Simulation summary

r²SCAN gives monoclinic Ba2BiSbO6 an energy of mixing from BaBiO3 and BaSbO3 in the C2/m structure of -141.3 meV/atom.